Calculated properties

When NiAsTe [Immm, #71] is calculated with LAK (remark: doubtful: it includes the strain energy of another functional's geometry), the formation energy per atom is 0.25 eV per atom.
We ran PBEsol on TaTe4 [P4/mcc] and found that its νH is 0.272, its isotropic aggregate VP is 2.893 km/s, its vt (polycrystal) is 1.618 km/s and its elastic Debye temperature θD is 175.0 K.
We ran PBE on La2PtAlGe2 [Imm2] and found that its formation energy per atom is -0.90 eV per atom.
We ran PBE on NiB (nickel monoboride) [Cmcm, #63] and found that its a-axis lattice constant is 2.948 Å, its cell length b is 7.361 Å, its cell length c is 2.983 Å, its density is 7.132 g/cm3 and its average nearest-neighbor distance ⟨dNN⟩ is 1.947 Å. Measurements on it find a = 2.93 Å (oC8, on the paper's own axes) and a density of 7.13 g/cm³ (CrB type).
When GeSc2Se2Te2 [Imm2] (-3.6% uniaxial strain along [001]) is calculated with RPBE, the directional harmonic mean hole mass ⟨1/mh*⟩⁻¹ is 0.269 m₀.
When MoNi [P4/mmm] is calculated with PBEsol, the elastic Debye temperature θD is 453.6 K.
We ran HSE06@PBE on rocksalt thallium iodide (+1% equibiaxial strain in (001)) and found that its computed Eg is 2.78 eV. Experiment gives unstrained TlI (Cmcm) a band gap of 2.79 eV.
We ran PBE+D3(BJ) on Mo2Se3Te [P3m1] (+0.75% biaxial strain in the (0001) plane) and found that its directional harmonic mean hole mass ⟨1/mh*⟩⁻¹ is 1.064 m₀, its elastic strain energy is 1.465 meV atom⁻¹ and its average in-plane normal stress (+ tensile, − compressive) is 1.487 GPa.
When MgFeSn2H6 [Amm2, #38] is calculated with PBEsol, the magnetization M is 0.14 μB per atom.
When Mg2SnSiO6 [R3, #146] is calculated with MACE-MPA-0 (machine-learned potential), the modulus of rigidity (Hill average) is 84.71 GPa, the Hill Young's modulus EH is 214.9 GPa, the elastic stiffness constant C11 is 322.9 GPa, the elastic stiffness constant C12 is 125.0 GPa, the elastic stiffness constant C13 is 66.63 GPa and the elastic stiffness constant C33 is 253.7 GPa.
When NiI2 (nickel iodide) [C2/m, #12] (ε_[100] = -2.4%, uniaxial) is calculated with r2SCAN+rVV10, the magnetization M is 0.00 μB per atom.
We ran GLLB-SC on Si3CO8 [C2, #5] and found that its effective mass of electrons is 0.56 m₀.